Q: What does r2SCAN meta-GGA give for an O atom (bonded to 3 Ga; 2.49 Å from the defect) at interstitial H (charge -1; as a hydroxyl; nearest metals Ga at 2.6 Å, Ga at 2.6 Å, Ga at 2.7 Å, Ga at 2.8 Å and Ga at 3.0 Å) in amorphous In-Ga oxide (In:Ga = 1:5) (remark: not checked against measurements; a learned potential made the glass; metals trap two of the electrons, and in HSE06 such forms are almost never as stable as charge +1; includes a lasting rearrangement of the glass; without the cell's charged background, about 0.2 eV higher per unit of positive charge; with the core hole its sign may differ)?
A: The initial-state O 1s binding-energy shift (relative to its element's mean in the defect-free film) is 0.10 eV and the initial-state O 1s binding-energy shift (relative to the same atom without the defect) is -0.03 eV.

Task: estimate the r2SCAN meta-GGA result for an O atom (bonded to 4 Zn; 3.84 Å from the defect) at an O vacancy (charge +2; the missing O was bonded to 4 Zn; nearest metals Zn at 2.3 Å, Zn at 2.4 Å, Zn at 2.6 Å, Zn at 3.3 Å and Zn at 3.4 Å) in Ga-Zn-O in the amorphous phase (Ga:Zn at. ratio 1:5) (remark: not checked against measurements; a learned potential made the glass; without the cell's charged background, about 0.2 eV higher per unit of positive charge; with the core hole its sign may differ).
Answer: initial-state O 1s binding-energy shift (relative to its element's mean in the defect-free film) 0.65 eV and initial-state O 1s binding-energy shift (relative to the same atom without the defect) 0.08 eV

Task: estimate the r2SCAN meta-GGA result for an O atom (bonded to 3 Ga; 2.65 Å from the defect) at interstitial H (charge -1; as H on metal; nearest metals Ga at 1.6 Å, Ga at 2.0 Å, Ga at 2.5 Å, Ga at 3.1 Å and Zn at 3.4 Å) in Ga-Zn-O in the amorphous phase (Ga:Zn at. ratio 2:1) (remark: not checked against measurements; a learned potential made the glass; usually not the lowest form at this charge; without the cell's charged background, about 0.2 eV higher per unit of positive charge; with the core hole its sign may differ).
Answer: initial-state O 1s binding-energy shift (relative to its element's mean in the defect-free film) 0.66 eV and initial-state O 1s binding-energy shift (relative to the same atom without the defect) 0.00 eV

Q: What does r2SCAN meta-GGA give for an O atom (bonded to 1 Ga and 2 Zn; 3.13 Å from the defect) at interstitial H (charge -1; as a hydroxyl; nearest metals Ga at 2.3 Å, Zn at 2.4 Å, Zn at 2.6 Å, Zn at 2.7 Å and Zn at 2.9 Å) in Ga-Zn-O in the amorphous phase (Ga:Zn at. ratio 1:1) (remark: not checked against measurements; a learned potential made the glass; metals trap two of the electrons; without the cell's charged background, about 0.2 eV higher per unit of positive charge; with the core hole its sign may differ)?
A: The initial-state O 1s binding-energy shift (relative to its element's mean in the defect-free film) is -0.26 eV and the initial-state O 1s binding-energy shift (relative to the same atom without the defect) is 0.10 eV.

Q: What does r2SCAN meta-GGA give for an O atom (bonded to 4 In; 3.99 Å from the defect) at interstitial H (charge -1; as a hydroxyl; nearest metals In at 2.6 Å, In at 2.7 Å, In at 2.8 Å, In at 2.8 Å and In at 2.9 Å) in amorphous form of In2O3 (remark: not checked against measurements; a learned potential made the glass; metals trap two of the electrons, and in HSE06 such forms are almost never as stable as charge +1; includes a lasting rearrangement of the glass; without the cell's charged background, about 0.2 eV higher per unit of positive charge; with the core hole its sign may differ)?
A: The initial-state O 1s binding-energy shift (relative to its element's mean in the defect-free film) is 0.42 eV and the initial-state O 1s binding-energy shift (relative to the same atom without the defect) is -0.01 eV.

Task: estimate the r2SCAN meta-GGA result for an O atom (bonded to 3 In; to 3 In and 1 Zn without the defect; 3.10 Å from the defect) at interstitial H (charge +1; as a hydroxyl; nearest metals Zn at 2.3 Å, In at 2.5 Å, In at 2.5 Å, In at 2.7 Å and In at 2.8 Å) in In-Zn-O in the amorphous phase (In:Zn at. ratio 1:3) (remark: not checked against measurements; a learned potential made the glass; without the cell's charged background, about 0.2 eV higher per unit of positive charge; with the core hole its sign may differ).
Answer: initial-state O 1s binding-energy shift (relative to its element's mean in the defect-free film) -0.31 eV and initial-state O 1s binding-energy shift (relative to the same atom without the defect) 0.15 eV

Task: estimate the r2SCAN meta-GGA result for an O atom (bonded to 3 In and 1 Zn; 2.87 Å from the defect) at an O vacancy holding one H (charge -1; as H on metal; the missing O was bonded to 2 In, 1 Ga and 1 Zn; nearest metals Zn at 2.0 Å, In at 2.2 Å, In at 2.3 Å, Ga at 2.5 Å and Ga at 3.3 Å) in amorphous oxide with a metal composition of In:Ga:Zn = 4:1:1 (remark: not checked against measurements; a learned potential made the glass; it may ionize in a larger cell; metals trap two of the electrons, and in HSE06 such forms are almost never as stable as charge +1; without the cell's charged background, about 0.2 eV higher per unit of positive charge; with the core hole its sign may differ).
Answer: initial-state O 1s binding-energy shift (relative to its element's mean in the defect-free film) -0.26 eV and initial-state O 1s binding-energy shift (relative to the same atom without the defect) -0.09 eV

Task: estimate the r2SCAN meta-GGA result for an O atom (bonded to 3 Ga; 2.73 Å from the defect) at interstitial H (charge +1; as a hydroxyl; nearest metals Ga at 2.4 Å, Ga at 2.4 Å, Ga at 2.5 Å, Ga at 2.5 Å and Ga at 2.6 Å) in amorphous form of Ga2O3 (remark: not checked against measurements; a learned potential made the glass; without the cell's charged background, about 0.2 eV higher per unit of positive charge; with the core hole its sign may differ).
Answer: initial-state O 1s binding-energy shift (relative to its element's mean in the defect-free film) -0.21 eV and initial-state O 1s binding-energy shift (relative to the same atom without the defect) 0.40 eV

Q: What does r2SCAN meta-GGA give for an O atom (bonded to 2 In, 1 Ga and 1 Zn; to 2 In and 2 Zn without the defect; 3.14 Å from the defect) at an O vacancy holding two H (charge +2; as one H on metal and a hydroxyl; the missing O was bonded to 2 In and 1 Ga; nearest metals Ga at 1.8 Å, In at 2.3 Å, In at 2.4 Å, Zn at 3.4 Å and Zn at 3.7 Å) in amorphous In-Ga-Zn oxide (In:Ga:Zn = 5:1:6) (remark: not checked against measurements; a learned potential made the glass; without the cell's charged background, about 0.2 eV higher per unit of positive charge; with the core hole its sign may differ)?
A: The initial-state O 1s binding-energy shift (relative to its element's mean in the defect-free film) is 0.41 eV and the initial-state O 1s binding-energy shift (relative to the same atom without the defect) is 0.14 eV.

Task: estimate the r2SCAN meta-GGA result for an O atom (bonded to 2 In and 2 Zn; 2.98 Å from the defect) at an O vacancy holding two H (charge +2; as one H on metal and a hydroxyl; the missing O was bonded to 2 In and 2 Zn; nearest metals In at 1.9 Å, Zn at 2.1 Å, Zn at 2.2 Å, Ga at 3.1 Å and In at 3.2 Å) in amorphous oxide with a metal composition of In:Ga:Zn = 1:1:4 (remark: not checked against measurements; a learned potential made the glass; without the cell's charged background, about 0.2 eV higher per unit of positive charge; with the core hole its sign may differ).
Answer: initial-state O 1s binding-energy shift (relative to its element's mean in the defect-free film) -0.34 eV and initial-state O 1s binding-energy shift (relative to the same atom without the defect) 0.00 eV

Task: estimate the r2SCAN meta-GGA result for an O atom (of a hydroxyl; neighbours In at 2.09 Å (which has 5 O), In at 2.16 Å (6 O); H at 0.978 Å; 0.98 Å from the defect) at an O vacancy holding two H (charge +2; as one H on metal and a hydroxyl; the missing O was bonded to 2 In and 1 Zn; nearest metals Zn at 1.8 Å, In at 2.2 Å, In at 2.5 Å, In at 3.4 Å and In at 3.4 Å) in In-Zn-O in the amorphous phase (In:Zn at. ratio 5:1) (remark: not checked against measurements; a learned potential made the glass; without the cell's charged background, about 0.2 eV higher per unit of positive charge; with the core hole its sign may differ).
Answer: initial-state O 1s binding-energy shift (relative to its element's mean in the defect-free film) 0.89 eV and initial-state O 1s binding-energy shift (relative to the same atom without the defect) 1.07 eV

Task: estimate the r2SCAN meta-GGA result for an O atom (bonded to 2 In and 2 Zn; 3.26 Å from the defect) at an O vacancy holding one H (charge -1; as H on metal; the missing O was bonded to 2 In and 2 Zn; nearest metals In at 1.9 Å, Zn at 2.1 Å, Zn at 2.1 Å, In at 2.2 Å and Zn at 3.5 Å) in In-Zn-O in the amorphous phase (In:Zn at. ratio 1:2) (remark: not checked against measurements; a learned potential made the glass; it may ionize in a larger cell; metals trap two of the electrons, and in HSE06 such forms are almost never as stable as charge +1; without the cell's charged background, about 0.2 eV higher per unit of positive charge; with the core hole its sign may differ).
Answer: initial-state O 1s binding-energy shift (relative to its element's mean in the defect-free film) 0.19 eV and initial-state O 1s binding-energy shift (relative to the same atom without the defect) -0.16 eV

Task: estimate the r2SCAN meta-GGA result for an O atom (bonded to 1 In, 1 Ga and 1 Zn; 3.08 Å from the defect) at an O vacancy (charge 0; the missing O was bonded to 1 In, 1 Ga and 1 Zn; nearest metals Ga at 1.7 Å, Zn at 1.7 Å, In at 2.2 Å, In at 3.0 Å and Zn at 3.3 Å) in amorphous oxide with a metal composition of In:Ga:Zn = 2:1:3 (remark: not checked against measurements; a learned potential made the glass; with the core hole its sign may differ).
Answer: initial-state O 1s binding-energy shift (relative to its element's mean in the defect-free film) -0.47 eV and initial-state O 1s binding-energy shift (relative to the same atom without the defect) -0.15 eV

Task: estimate the r2SCAN meta-GGA result for an O atom (bonded to 1 In and 2 Ga; 3.98 Å from the defect) at an O vacancy with two H 3.5 and 4.1 Å away (charge 0; as two H on metals; the missing O was bonded to 1 In and 2 Ga; the metals nearest to the vacant site are Ga at 2.0 Å, In at 2.0 Å, Ga at 2.3 Å, In at 3.0 Å and In at 3.5 Å) in In-Ga-O in the amorphous phase (In:Ga at. ratio 1:2) (remark: not checked against measurements; a learned potential made the glass; with the core hole its sign may differ).
Answer: initial-state O 1s binding-energy shift (relative to its element's mean in the defect-free film) 0.09 eV and initial-state O 1s binding-energy shift (relative to the same atom without the defect) -0.08 eV

Task: estimate the r2SCAN meta-GGA result for an O atom (bonded to 2 In and 2 Zn; 3.46 Å from the defect) at an O vacancy (charge +2; the missing O was bonded to 2 In and 2 Zn; nearest metals In at 2.0 Å, In at 2.2 Å, Zn at 2.6 Å, Zn at 2.9 Å and Zn at 3.1 Å) in amorphous In-Ga-Zn oxide (In:Ga:Zn = 3:1:1) (remark: not checked against measurements; a learned potential made the glass; includes a lasting rearrangement of the glass; without the cell's charged background, about 0.2 eV higher per unit of positive charge; with the core hole its sign may differ).
Answer: initial-state O 1s binding-energy shift (relative to its element's mean in the defect-free film) -0.21 eV and initial-state O 1s binding-energy shift (relative to the same atom without the defect) 0.23 eV

Q: What does r2SCAN meta-GGA give for an O atom (bonded to 2 In, 1 Ga and 1 Zn; 3.35 Å from the defect) at an O vacancy holding one H (charge -1; as H on metal; the missing O was bonded to 2 In, 1 Ga and 1 Zn; nearest metals Ga at 1.9 Å, Zn at 2.1 Å, In at 2.2 Å, In at 2.4 Å and In at 3.6 Å) in amorphous In-Ga-Zn oxide (In:Ga:Zn = 3:2:1) (remark: not checked against measurements; a learned potential made the glass; it may ionize in a larger cell; metals trap two of the electrons, and in HSE06 such forms are almost never as stable as charge +1; without the cell's charged background, about 0.2 eV higher per unit of positive charge; with the core hole its sign may differ)?
A: The initial-state O 1s binding-energy shift (relative to its element's mean in the defect-free film) is -0.22 eV and the initial-state O 1s binding-energy shift (relative to the same atom without the defect) is 0.03 eV.

Q: What does r2SCAN meta-GGA give for an O atom (bonded to 2 In and 2 Zn; 2.57 Å from the defect) at interstitial H (charge -1; as H on metal; nearest metals In at 1.9 Å, In at 2.0 Å, In at 2.6 Å, In at 3.2 Å and In at 3.5 Å) in amorphous In-Zn oxide (In:Zn = 1:1) (remark: not checked against measurements; a learned potential made the glass; usually not the lowest form at this charge; without the cell's charged background, about 0.2 eV higher per unit of positive charge; with the core hole its sign may differ)?
A: The initial-state O 1s binding-energy shift (relative to its element's mean in the defect-free film) is -0.43 eV and the initial-state O 1s binding-energy shift (relative to the same atom without the defect) is -0.28 eV.

Q: What does r2SCAN meta-GGA give for an O atom (of a hydroxyl; neighbours Ga at 1.95 Å (which has 5 O), In at 2.12 Å (6 O); H at 0.982 Å; 0.98 Å from the defect) at interstitial H (charge +1; as a hydroxyl; nearest metals Ga at 2.3 Å, Ga at 2.6 Å, In at 2.8 Å, Zn at 2.9 Å and In at 3.0 Å) in InGaZnO4 (amorphous, quench rate = 3 K/ps) (remark: not checked against measurements; a learned potential made the glass; includes a lasting rearrangement of the glass; without the cell's charged background, about 0.2 eV higher per unit of positive charge; with the core hole its sign may differ)?
A: The initial-state O 1s binding-energy shift (relative to its element's mean in the defect-free film) is 0.11 eV and the initial-state O 1s binding-energy shift (relative to the same atom without the defect) is 0.75 eV.

Task: estimate the r2SCAN meta-GGA result for an O atom (bonded to 2 In and 1 Ga; 3.89 Å from the defect) at an O vacancy holding two H (charge +2; as one H on metal and a hydroxyl; the missing O was bonded to 1 In and 2 Ga; nearest metals Ga at 1.9 Å, In at 1.9 Å, Ga at 3.1 Å, Ga at 3.2 Å and Ga at 3.6 Å) in amorphous oxide with a metal composition of In:Ga:Zn = 2:3:1 (remark: not checked against measurements; a learned potential made the glass; includes a lasting rearrangement of the glass; without the cell's charged background, about 0.2 eV higher per unit of positive charge; with the core hole its sign may differ).
Answer: initial-state O 1s binding-energy shift (relative to its element's mean in the defect-free film) -0.06 eV and initial-state O 1s binding-energy shift (relative to the same atom without the defect) -0.03 eV

Task: estimate the r2SCAN meta-GGA result for an O atom (bonded to 4 In; 3.31 Å from the defect) at interstitial H (charge -1; as a hydroxyl; nearest metals Ga at 2.3 Å, Ga at 2.4 Å, In at 2.8 Å, In at 3.0 Å and In at 3.1 Å) in amorphous In-Ga oxide (In:Ga = 3:1) (remark: not checked against measurements; a learned potential made the glass; it may ionize in a larger cell; metals trap two of the electrons, and in HSE06 such forms are almost never as stable as charge +1; without the cell's charged background, about 0.2 eV higher per unit of positive charge; with the core hole its sign may differ).
Answer: initial-state O 1s binding-energy shift (relative to its element's mean in the defect-free film) 0.26 eV and initial-state O 1s binding-energy shift (relative to the same atom without the defect) 0.10 eV

Task: estimate the r2SCAN meta-GGA result for an O atom (bonded to 1 Ga and 3 Zn; 3.65 Å from the defect) at interstitial H (charge -1; as H on metal; nearest metals Zn at 1.7 Å, Zn at 1.7 Å, In at 3.2 Å, In at 3.2 Å and Zn at 3.5 Å) in amorphous oxide with a metal composition of In:Ga:Zn = 2:1:2 (remark: not checked against measurements; a learned potential made the glass; usually not the lowest form at this charge; without the cell's charged background, about 0.2 eV higher per unit of positive charge; with the core hole its sign may differ).
Answer: initial-state O 1s binding-energy shift (relative to its element's mean in the defect-free film) -0.14 eV and initial-state O 1s binding-energy shift (relative to the same atom without the defect) 0.22 eV

Task: estimate the r2SCAN meta-GGA result for an O atom (bonded to 4 In; 3.33 Å from the defect) at interstitial H (charge +1; as a hydroxyl; nearest metals In at 2.7 Å, In at 2.7 Å, In at 2.9 Å, Zn at 3.1 Å and In at 3.1 Å) in amorphous oxide with a metal composition of In:Ga:Zn = 10:1:1 (remark: not checked against measurements; a learned potential made the glass; without the cell's charged background, about 0.2 eV higher per unit of positive charge; with the core hole its sign may differ).
Answer: initial-state O 1s binding-energy shift (relative to its element's mean in the defect-free film) 0.37 eV and initial-state O 1s binding-energy shift (relative to the same atom without the defect) 0.10 eV

Q: What does r2SCAN meta-GGA give for an O atom (bonded to 2 In, 1 Ga and 1 Zn; 4.00 Å from the defect) at an O vacancy with one H 2.2 Å away (charge -1; as H on metal; the missing O was bonded to 1 In and 2 Ga; the metals nearest to the vacant site are Ga at 1.0 Å, Ga at 1.8 Å, In at 2.7 Å, In at 3.0 Å and Zn at 3.4 Å) in amorphous oxide with a metal composition of In:Ga:Zn = 2:1:1 (remark: not checked against measurements; a learned potential made the glass; metals trap two of the electrons, and in HSE06 such forms are almost never as stable as charge +1; without the cell's charged background, about 0.2 eV higher per unit of positive charge; with the core hole its sign may differ)?
A: The initial-state O 1s binding-energy shift (relative to its element's mean in the defect-free film) is 0.02 eV and the initial-state O 1s binding-energy shift (relative to the same atom without the defect) is -0.48 eV.

Task: estimate the r2SCAN meta-GGA result for an O atom (bonded to 4 In; 3.27 Å from the defect) at an O vacancy with one H 3.3 Å away (charge -1; as H on metal; the missing O was bonded to 3 In and 1 Zn; the metals nearest to the vacant site are In at 1.8 Å, In at 1.9 Å, In at 2.0 Å, In at 3.4 Å and In at 3.5 Å) in In-Zn-O in the amorphous phase (In:Zn at. ratio 2:1) (remark: not checked against measurements; a learned potential made the glass; metals trap two of the electrons, and in HSE06 such forms are almost never as stable as charge +1; without the cell's charged background, about 0.2 eV higher per unit of positive charge; with the core hole its sign may differ).
Answer: initial-state O 1s binding-energy shift (relative to its element's mean in the defect-free film) 0.12 eV and initial-state O 1s binding-energy shift (relative to the same atom without the defect) -0.08 eV